Simulation summary

DFT (r2SCAN) run on Y2Ni2Te (space group P-6m2) (remark: metallic, and in good metals electrons carry most of the heat) finished: electronic thermal conductivity from the Wiedemann–Franz law at 300 K = 8.3 W/(m K), Pugh ratio (K/G) = 2.70, longitudinal sound velocity = 4.42 km s⁻¹, shear sound velocity = 2.20 km s⁻¹, Debye sound velocity v_D = 2.47 km s⁻¹, Debye temp. = 262 K, minimum lattice thermal conductivity κ_min = 0.62 W/(m K)
r²SCAN+rVV10 run on SrLaY2Se4 (space group P2/m) finished: shear elastic modulus = 41.1 GPa, Young's modulus E = 104 GPa, lateral contraction ratio ν = 0.26, density ρ = 5.74 g cm⁻³, B = 73.0 GPa, universal anisotropy index A^U = 1.9
DFT (r2SCAN) run on Hf2ZrInN (space group P4/mmm) finished: real part of the dielectric function at 633 nm = 9.4, imaginary part of the dielectric function at 633 nm = 13
DFT (r2SCAN) run on Sc2(SeO3)2(SeO4) (space group P21/c) finished: first-order pressure coefficient of the electronic gap = 29.5 meV/GPa, calculated band-gap deformation potential dE_g/d ln V = -1.45 eV, calculated direct-gap volume deformation potential a_V = -1.55 eV, B = 49.0 GPa